DFT results

crystal	system	functional	remark	result
O⁻ production by DEA to gas-phase NbOBr2 with NbBr2 as the neutral fragment	-	B2GP-PLYP-D3(BJ)//ωB97X-D3(BJ)	not checked against measurements	E_th (thermochemical, 0 K) 6.17 eV
the reaction AlH3Cl* + IrCl2* → AlH2Cl* + IrHCl2* on Ir(111)	-	harmonic transition-state theory on r2SCAN+rVV10//rev-vdW-DF2	the same calculation in rev-vdW-DF2 missed its lab check on barriers; a bond is so stretched that an adsorbate may be little more than its pieces; the barrier may be far too high, as the path may not begin at the reactant's lowest pose; only an estimate, as no saddle converged	log10 of the forward rate constant in s⁻¹ at 200 °C, per site at unit coverages 7.3; log10 of the forward rate constant in s⁻¹ at 300 °C, per site at unit coverages 8.2; log10 of the forward rate constant in s⁻¹ at 400 °C, per site at unit coverages 8.8; log₁₀(k_−1/s⁻¹), reverse step, per site with θ = 1 for each reacting adsorbate, T = 300 °C 8.1
bare TiN(100)	MoO2Cl2 adsorbed on a full inhibitor layer of aniline (bound by aniline → C6H6N* + ½ H2; 4.5 per nm²), 1.78 nm² cell, gas at 10 Pa	transition-state theory on optB88-vdW//r2SCAN+rVV10	not checked against measurements; it binds more strongly between the inhibitors; its electronic state is in doubt; with estimated vibrations	log10 of the fractional coverage of physisorbed or chemisorbed intact molecules in equilibrium with the gas at 400 °C, not counting reactions -9.7
one Ir atom on suspended single-layer 1H-WSe2 with a pair of neighbouring V_Se in the upper face	-	RPBE on r2SCAN+rVV10 geometries	the same calculation in r2SCAN+rVV10 missed its lab check	maximum binding energy over all sites, relative to the free atom (positive = bound) 5.10 eV; saddle-point energy for permeation relative to the free atom -1.80 eV; energy relative to an adatom on the pristine sheet at its deepest site -3.26 eV; transition-state energy for passing through the sheet, relative to an adatom on the pristine sheet 0.05 eV